r2SCAN run on SrRuSn3 (space group I4mm), Pb substituting for Sn (6-fold site), 1 in 15 finished: lattice parameter c = 11.11 angstrom, average nearest-neighbor distance at the 2-coordinate dopant site = 2.706 angstrom, volumetric strain based on volume per atom = 0.687 %
HSE06 run on LuVO4 (space group C2/c), Au dopant on a vanadium site, 1 out of 4 finished: lattice parameter c = 10.87 angstrom, average nearest-neighbor distance at the 4-coordinate dopant site = 1.953 angstrom, volumetric strain based on volume per atom = 0.710 %
HSE06 run on FrCdP (space group P4/nmm) (remark: doubtful: the cell may not be fully relaxed) finished: lattice parameter c = 9.250 angstrom, density = 6.349 g/cm3
r2SCAN run on Sr2SnO4 (space group P4_2/ncm), Ta dopant on a Sn site, 1 out of 4 (remark: doubtful) finished: lattice parameter c = 12.54 angstrom, volumetric strain based on volume per atom = 1.301 %
PBEsol run on In3Sn (space group P4/mmm), Pb substituting for Sn, 1 in 8 (remark: doubtful) finished: lattice parameter c = 4.553 angstrom
r2SCAN run on spinel GeCu2O4 (space group I4_1/amd) (remark: doubtful: two programs disagree under PBEsol) finished: lattice parameter c = 9.773 angstrom [experiment: a = 5.593, c = 9.396 Å (hausmannite type, X-ray diffraction)]
PBEsol run on Ge4Sn2SeTe5 (space group Cm) finished: lattice parameter c = 21.07 angstrom, density = 6.368 g/cm3, mean nearest-neighbour (NN) spacing = 2.853 angstrom, mean interatomic distance between selenium and its 6 nearest neighbouring atoms = 2.927 angstrom
r2SCAN run on MoBiF6 (space group R-3), Pb substituting for Bi, 1 in 4 finished: lattice parameter c = 15.54 angstrom, average nearest-neighbor distance at the 6-coordinate dopant site = 2.447 angstrom
r2SCAN run on La2TeH4 (space group R-3m), P dopant on a Te site, P doping level: 14.3% (remark: doubtful) finished: lattice parameter c = 23.85 angstrom
r2SCAN run on chalcopyrite ZnSiAs2 (space group I-42d), Te dopant on an As site, Te doping level: 25% finished: lattice parameter c = 11.60 angstrom, average nearest-neighbor distance at the 4-coordinate dopant site = 2.655 angstrom, volumetric strain based on volume per atom = 6.959 %
r2SCAN run on Hf3Au4 (space group I4/mmm) (remark: doubtful) finished: lattice parameter c = 21.44 angstrom, mean nearest-neighbour (NN) spacing = 2.873 angstrom
r2SCAN run on Zr4V3N7 (space group R3m), S dopant on a N site (site 7 of 7), S doping level: 14.3% finished: lattice parameter c = 55.26 angstrom, average nearest-neighbor distance at the 6-coordinate dopant site = 2.661 angstrom